DFT results

When HfO2:Sc (Pca2₁, 12.5% cation-site substitution, 3.12% of O sites vacant for charge balance) ((001) film at +2% biaxial strain, one quasi-random Hf28Sc4O62 cell) is calculated with HSE06 on r2SCAN+rVV10 geometries (remark: not checked against measurements), the calculated band gap (counting any defect levels) is 5.46 eV.
We ran ωB97M-V/SMD//B3LYP-D4 on the aqueous cleavage of the Si-C bond of SiF3-CH3 (a cluster model of a low-k organosilicate) by OH⁻ (no further explicit waters, etchant at 1 mol/L, associative path) (remark: this method missed its lab check; the change with temperature is unreliable; with so few waters the separated reactants lie too high, so the etchant seems too reactive) and found that its ΔG‡(80 °C, largest rise from reactants or any earlier minimum) is 152.4 kJ/mol and its log10 of the Eyring rate constant per bond (s⁻¹) at 80 °C and 1 M etchant is -9.7.
When AlN (wurtzite), Dy content 33.3% of cation sites (stress-free, one quasi-random Al32Dy16N48 cell) is calculated with LDA (remark: the same calculation in r2SCAN+rVV10 missed its lab check), the optical dielectric constant normal to the c-axis is 5.72 and the high-frequency dielectric constant parallel to the c axis is 5.81.
We ran r2SCAN+rVV10 on isolated Ta atom on a suspended pristine 1T-TiS2 monolayer (where it lands) (remark: this method missed its lab check) and found that its vertical distance from the sheet midplane is 2.23 Å.